Simulation summary

When NiAs-type TiTe is calculated with DFT-PBE, the average DOS within approximately ±0.2 eV of the Fermi level is 0.668 states/eV per atom and the mean Fermi velocity ⟨v_F⟩ is 2.442 10⁵ m/s.

We ran DFT-PBE on WSe3 in P4/nmm (remark: doubtful) and found that its elastic constant C11 is 72.85 GPa, its elastic constant C12 is 34.67 GPa, its elastic constant C13 is 1.21 GPa, its elastic constant C33 is 2.94 GPa and its elastic constant C44 is -0.92 GPa.

When Li2Ag3In3 in Cm is calculated with DFT-PBE (remark: doubtful), the a-axis length is 8.842 angstrom, the b is 4.492 angstrom, the lattice parameter c is 8.866 angstrom and the longest center-to-vertex distance in the In coordination polyhedron is 3.278 angstrom.

When SnWSeTe3 in P3m1 is calculated with DFT (LDA), the average DOS within approximately ±0.2 eV of the Fermi level is 0.380 states/eV per atom.

When Al3N2P in P3m1 is calculated with DFT-r2SCAN, the theoretical energy gap is 0.00 eV.

We ran DFT-PBEsol on Ba2FeSnO6 in P4/mmm (-2.25% uniaxial strain along [001]) (remark: doubtful) and found that its average DOS within approximately ±0.2 eV of the Fermi level is 0.099 states/eV per atom and its spin polarization near E_F is 2.71 %.

When Na6FeO4 in P63mc is calculated with PBE+U, the magnetic moment per atom is 0.00 μB per atom.

When ZnCr2O2Se2 in Cm (no spin) is calculated with DFT-r2SCAN (remark: doubtful: it includes the strain energy of another functional's geometry), the E − E(FM start) is 1314 meV per Cr atom.

When GaY2As3 in Cmcm (at 6 GPa) is calculated with DFT-PBE, the average DOS within approximately ±0.4 eV of the Fermi level is 0.205 states/eV per atom.

When CrTaTe4 in P2/m (spins ferromagnetic) is calculated with r2SCAN+rVV10, the average DOS within approximately ±0.4 eV of the Fermi level is 0.322 states/eV per atom, the spin polarization near E_F is -0.90 % and the largest on-site spin moment is 3.014 μB.

When Al3Ga3WO12 in R3 is calculated with revTPSS (remark: doubtful), the electron effective mass is 5.13 mₑ.

When FeSb in P63/mmc (spins alternating (0001) planes) is calculated with DFT (LDA), the theoretical energy gap is 0.00 eV.

When ordered Cd0.5Hg0.5Se in P-4m2 is calculated with DFT-PBEsol, the volume is 28.6 Å³/atom.

We ran DFT-PBE on In4S5Se in C2 (at 1 GPa) and found that its longest center-to-vertex distance in the S coordination polyhedron is 2.779 angstrom and its relative change in volume ΔV/V_0 is -1.410 %.

We ran DFT-PBEsol on Li4MgGeO4 in C2/m (at 2.5 GPa) and found that its volume is 9.0 Å³/atom.

We ran SCAN on B2 YCu (at 3 GPa) and found that its average DOS within approximately ±0.2 eV of the Fermi level is 0.530 states/eV per atom and its mean Fermi velocity ⟨v_F⟩ is 6.499 10⁵ m/s.